First-principles data

compound & symmetry & method & remark & net magnetization [μB per atom] \\
\hline
Be2GeF6 & C2 & r2SCAN+rVV10 & - & 0.00 \\
Na$_{2}$NbWO$_{5}$N & Pc, No. 7 & r2SCAN+rVV10 & - & 0.00 \\
LiBF$_{4}$ & Cc, No. 9 & r2SCAN+rVV10 & - & 0.00 \\
La$_{3}$LuSe$_{6}$ & Pnnm, No. 58 & r2SCAN+rVV10 & - & 0.00 \\
ThSi & Pnma, No. 62 & r²SCAN & - & 0.00 \\
BeVO$_{2}$(PO$_{4}$) & P1, No. 1 & r²SCAN & - & 0.00 \\
GaCrS2 & Cm & r2SCAN+rVV10 & - & 0.00 \\
TiBeSi & P4/nmm, No. 129 & r²SCAN & - & 0.00 \\
KPd$_{3}$Si$_{2}$ & P6/mmm, No. 191 & r²SCAN & - & 0.00 \\
ThTaN$_{3}$ & R-3c, No. 167 & r2SCAN+rVV10 & - & 0.00 \\
Ca$_{3}$Al$_{2}$Ge$_{4}$O$_{14}$ & P321, No. 150 & r²SCAN & - & 0.00 \\
HfSiTe4 & C2/m & r2SCAN+rVV10 & - & 0.00 \\
BaCu2Ge2 & I4/mmm & PBEsol & - & 0.00 \\
Li$_{2}$SbTe$_{9}$ & P-3m1, No. 164 & r2SCAN+rVV10 & - & 0.00 \\
Li$_{3}$Zn & P-4m2, No. 115 & r²SCAN & - & 0.00 \\
Ca2PdAs & Fm-3m & r²SCAN & - & 0.00 \\
Zr$_{3}$MoC$_{4}$ & C2/m, No. 12 & r²SCAN & - & 0.00 \\
RbMoO$_{3}$F & P2/m, No. 10 & LDA & - & 0.00 \\
MgBeC & P4/nmm, No. 129 & r²SCAN & - & 0.00 \\
beta-MoGe$_{2}$ & - & r²SCAN & - & 0.00 \\
Ba$_{5}$O$_{4}$(O$_{2}$) & Cm, No. 8 & r²SCAN & - & 0.00 \\
Sr(HF$_{2}$)F & P4/nmm, No. 129 & r²SCAN & - & 0.00 \\
BaW2P2 & Amm2 & r²SCAN & - & 0.00 \\
Na$_{2}$BeI$_{4}$ & P2$_{1}$, No. 4 & r²SCAN & - & 0.00 \\
ilmenite-type TiSnO$_{3}$ & R-3, No. 148 & r2SCAN+rVV10 & - & 0.00 \\
Ti$_{2}$FeP$_{2}$ & I-42d, No. 122 & PBE & - & 0.00 \\
KPdTlP$_{2}$ & P2$_{1}$/m, No. 11 & r2SCAN+rVV10 & - & 0.00 \\
Sr$_{2}$TaN$_{3}$ & Cmc2$_{1}$, No. 36 & r2SCAN+rVV10 & - & 0.00 \\
ZrTiTc & I4mm, No. 107 & r²SCAN & the magnetic order is undecided & 0.00 \\
RbLa(CN$_{2}$)$_{2}$ & R-3m, No. 166 & r2SCAN+rVV10 & - & 0.00 \\
KMgRhF$_{6}$ & Pnma, No. 62 & rev-vdW-DF2 & - & 0.00 \\
NbWO$_{2}$Cl$_{4}$ & P-1, No. 2 & r2SCAN+rVV10 & - & 0.00 \\